Calculations on the sulfur–oxygen complex (S$_{N}$–O$_{N}$) in zinc-blende boron nitride (charge +1, spin 1/2, about Cs symmetry, nucleus: N with 4 B at 1.53 to 1.58 Å, 4.0 Å from the atom with the most spin) with DD-PBE0 on HSE06 geometries (remark: this charge is never the stable one; the sign means little, as η is near 1) yield a ¹⁴N quadrupole coupling constant e²qQ/h of -0.43 MHz.